the study of doping limits (r2SCAN+rVV10, against HSE06's band edges) gives LiAlSe₂ (Pna2₁) a n-type doping limit below the conduction-band bottom of 0.88 eV, a p-type doping limit above the valence-band top of 0.58 eV and a higher doping limit of 0.88 eV.
r2SCAN, against HSE06's band edges predicts that a N interstitial defect (Nᵢ) in keutschite (AgCu₂AsS₄) has a defect's donor level, below the conduction-band bottom of 0.70 eV, a defect's acceptor level, above the valence-band top of 1.07 eV and a defect's deepest level, from the nearer band edge of 0.50 eV.
r2SCAN gives Ta₂NiAs (P2₁/m) a bulk modulus of 225 GPa.
PBEsol predicts that Er6CoTe2 (Amm2) has an energy of formation of -0.7 eV per atom.
r2SCAN predicts that an Ar interstitial defect (Arᵢ) in Pt₃Si₂ (Cmcm) has a volume that one added Ar atom takes up of 27.9 Å³ and a change of the cell's net moment with one Ar atom added of 0.00 μB.
HSE06+D3 gives CdInSbTe (R3m) a net moment of 0.0 μB per atom.
r2SCAN+rVV10 gives PbZnB₂O₅ (C2) a volume of 12 Å³ per atom.
DD-RSH-CAM with spin-orbit coupling gives GaAlN2 (Pna21) a calculated excess of the least direct gap over the band gap by DD-RSH-CAM of 0.00 eV.